trigonal CsAg3Se2 in P-3m1 / r2SCAN+rVV10 / effective hole mass parallel to the ab plane 0.57 m₀ / effective hole mass along the crystallographic c axis 1.0 m₀
rhombohedral CrGeSe3 in R-3 / r2SCAN+rVV10 / electric field gradient Vzz at Cr -0.40 ×10²¹ V/m² / asymmetry parameter of the electric field gradient at Cr 0.00 / Cr NQCC (absolute value) 1.47 MHz / maximum chromium nuclear quadrupole resonance (NQR) frequency 0.733 MHz / electric field gradient Vzz at Ge -7.70 ×10²¹ V/m² / asymmetry parameter of the electric field gradient at Ge 0.00
orthorhombic LaBi2IO8 in Cmmm / DFT-r2SCAN / hole effective mass along a 0.69 m₀ / effective hole mass along the crystallographic c axis 1.1 m₀ / b-axis hole effective mass 1.3 m₀
C10H14Cl6N4Sn in P-1 / r2SCAN+rVV10 / electron effective mass for density of states calculations 2.1 m₀ / effective density of states at the conduction band edge at 300 K 7.5e+19 per cm³ / ΔE to next CB 1.03 eV / mh 16 m₀ / m*_DOS,h 10 m₀ / effective density of states in the valence band at 300 K 8.4e+20 per cm³
tetragonal CrPt2Zn in I4/mmm / DFT-r2SCAN / Fermi-level DOS projected onto Cr 3d orbitals (per eV per Cr atom) 1.11 / Fermi-level DOS projected onto Pt 5d orbitals (per eV per Pt atom) 0.38 / Fermi-level DOS projected onto Zn 3d orbitals (per eV per Zn atom) 0.008
orthorhombic CsNa2AgCl4 in Cmcm / r2SCAN+rVV10 / electron band mass 0.46 m₀
orthorhombic LaIrZn in Pnma / DFT-r2SCAN / plasma frequency 2.70 eV / vF,rms 3.39 ×10⁵ m/s / ρλ 25.1 ×10⁻¹⁶ Ω m² / plasma frequency along the direction where it is lowest 2.15 eV / largest principal value of ωp 3.24 eV / resistivity × MFP along the best axis 17.3 ×10⁻¹⁶ Ω m²
PdSb2S4 in P21/c / r2SCAN+rVV10 shifted to the HSE06 gap / calculated absorption onset energy minus bandgap 0.29 eV / energy at which direct absorption first reaches 10 per micrometre 2.22 eV / direct absorption coefficient at 589 nm 4.5 per μm / limiting efficiency of a 0.5-micrometre-thick solar cell based on the direct absorption spectrum 22.4 %
tetragonal Ni6AsTe2 in I4mm / DFT-r2SCAN / DOS at EF 0.60 per eV per atom
orthorhombic ReF6 / r2SCAN+rVV10 / formation energy relative to the convex hull 0.0 meV/atom / cohesive energy 4.26 eV/atom / ρ_calc 5.34 g/cm³ / SOC-corrected formation energy -2.353 eV/atom; vs experimental value: ReF6 (phase not stated): density 4.06 g/cm³ (solid, below melting point)
orthorhombic YCu2Al5 in Immm / DFT-r2SCAN / average net Bader charge per Y atom 1.66 e / average net Bader charge per Cu atom -3.01 e / average net Bader charge per Al atom 0.87 e
C12H8O3S in P-1 / r2SCAN+rVV10 / electron occupation of the 2p subshell per carbon atom 2.8 / band center ε_2p − E_VBM of occupied C states -4.78 eV / electron occupation of the 1s subshell per hydrogen atom 0.7 / band center ε_1s − E_VBM of occupied H states -5.68 eV / electron occupation of the 2p subshell per oxygen atom 4.6 / band center ε_2p − E_VBM of occupied O states -4.00 eV
rhombohedral Pb4SnPoS4 in R3m / r2SCAN+rVV10 shifted to the HSE06 gap / RI at 589 nm (polarization ⊥ c) 5.47 / index of refraction for c-polarized light (589 nm) 5.21
tetragonal CaRhBN in P4/nmm / DFT-r2SCAN / average QTAIM atomic volume of Ca 12.1 Å3 / average QTAIM atomic volume of Rh 16.7 Å3 / average QTAIM atomic volume of B 5.4 Å3 / average QTAIM atomic volume of N 17.6 Å3
tetragonal SrIrIn5 in P4/mmm / DFT-r2SCAN / Fermi-level DOS projected onto Sr 4d orbitals (per eV per Sr atom) 0.34 / Fermi-level DOS projected onto Ir 5d orbitals (per eV per Ir atom) 0.33 / Fermi-level DOS projected onto In 5s orbitals (per eV per In atom) 0.036 / Fermi-level DOS projected onto In 5p orbitals (per eV per In atom) 0.23
tetragonal Ag2AuAsS4 in I-4 / DFT-r2SCAN / volume 22.5 Å³ per atom
hexagonal Ce2ReAl3 in P63/mmc / DFT-r2SCAN / volume 19.9 Å³ per atom
monoclinic K2Cu3Zn(PO4)3F in P21/m / DFT-r2SCAN / elastic constant C44 11.5 GPa / elastic constant C55 47.8 GPa / elastic constant C66 31.7 GPa / elastic constant C15 21.5 GPa / elastic constant C25 3.5 GPa / elastic constant C35 8.8 GPa
cubic Ni7Ga in Fm-3m / DFT-r2SCAN / logarithmic derivative of the magnetic moment with respect to volume 0.99 / bulk modulus 200 GPa
orthorhombic BiClF2 in Cmcm / r2SCAN+rVV10 / volume 17.0 Å³ per atom
triclinic CuI3 in P-1 / r2SCAN+rVV10 / minimum Cu–I interatomic distance 2.60 Å
Y5Sb4 in P63/mcm / r2SCAN+rVV10 / ρ × λ (worst axis) 40.2 ×10⁻¹⁶ Ω m² / spin polarisation of the current 23 %
CrNb3Te6 in P6322 / r2SCAN+rVV10 / m(Cr) 3.34 Bohr magnetons
Sr5(AsO4)3(O2) in P63/m / DFT-r2SCAN / formation energy from the elements -2.39 eV/atom